## orthorhombic AgSbO₃ [#51]
the Wannier-Mott model (on r2SCAN's masses and permittivity) results
remark: by the Wannier-Mott model
calculated exciton binding energy included in the optical gap: 0.14 eV

## tetragonal Sc₂CuSr₂BaLiO₅Te₂ [#119]
the Wannier-Mott model (on r2SCAN's masses and permittivity) results
remark: by the Wannier-Mott model
calculated exciton binding energy included in the optical gap: 0.17 eV

## GaCsS₂-mC16
G0W0 with the Bethe-Salpeter equation (from r2SCAN) results
calculated exciton binding energy included in the optical gap: 0.77 eV

## tetragonal MgBiSbO₆ [#102]
the Wannier-Mott model (on r2SCAN's masses and permittivity) results
remark: by the Wannier-Mott model
calculated exciton binding energy included in the optical gap: 0.13 eV

## rock salt ZnS [#225]
the Wannier-Mott model (on r2SCAN's masses and permittivity) results
remark: by the Wannier-Mott model
calculated exciton binding energy included in the optical gap: 0.03 eV

## orthorhombic W₂TeI₂ [#63]
the Wannier-Mott model (on r2SCAN's masses and permittivity) results
remark: by the Wannier-Mott model
calculated exciton binding energy included in the optical gap: 0.03 eV

## rutile SnO2 [P42/mnm]
the Wannier-Mott model (on r2SCAN's masses and permittivity) results
remark: by the Wannier-Mott model
calculated exciton binding energy included in the optical gap: 0.16 eV

## orthorhombic Tm₂BaSe₄ [#62]
the Wannier-Mott model (on r2SCAN's masses and permittivity) results
remark: by the Wannier-Mott model; 4f levels left out
calculated exciton binding energy included in the optical gap: 0.09 eV